Simulation summary

amorphous HfSiO4–Ir3Si interface / r²SCAN (remark: a learned potential made the glass) / work function of the metal surface exposed by separating the interface: 4.981 eV / rigid work of separation: 0.881 J/m^2
Y5Ge3(10-10) on top of BaBiO3(010) / r2SCAN+rVV10 / minimum atom–atom distance between film and substrate: 2.13 Å / interface dipole (ID): -1.07 eV
Mo(110)–YF3(010) (β-YF3 type) interface / r2SCAN+rVV10 / interfacial spacing d: 2.24 Å
SiGe(110) covered by Pd3Pb / r2SCAN with HSE06 band edges (remark: this method failed its lab check) / Schottky barrier to the conduction band: 0.75 eV / Schottky barrier to the valence band: 0.28 eV
Si(001) covered by Ta2Si / r²SCAN / specific interfacial energy: 1.51 J/m^2
TiO2(100) (P4_2/mnm) on top of CuRhO2(01-12) / r2SCAN+rVV10 / work of separation W_sep: 1.16 J/m^2 / minimum atom–atom distance between film and substrate: 1.96 Å / interface dipole (ID): 0.96 eV
AlN(0001) covered by Mo2N / r²SCAN / specific interfacial energy: 1.90 J/m^2
indium replacing silicon at the interface between Ti5Si3(0001) and Si(111), incorporated dose: 1.95x10^14 at/cm2 / r²SCAN (remark: another sort of site lies lower; the contact is strongly strained; an idealized interface; this method failed its lab check) / energy at the Ti site in bulk Ti5Si3 relative to the main interface site: 0.57 eV
Ca2SiO4(100) deposited on SiO2(100) (P4_12_12) / r2SCAN+rVV10 with HSE06 band edges / valence band lineup (film measured from the substrate): 1.26 eV / conduction band lineup (film measured from the substrate): -0.37 eV
P4/mmm TiAl(101) on P21/c La2Si2O7(100) / r2SCAN+rVV10 (remark: this method failed a lab check: work of separation) / work of separation W_sep: 0.71 J/m^2
Cr5B3(101) on top of HfSe3(001) / r2SCAN+rVV10 / minimum atom–atom distance between film and substrate: 1.98 Å / interface dipole (ID): -0.18 eV
V on InAlP2(110) / r²SCAN / specific interfacial energy: 0.00 J/m^2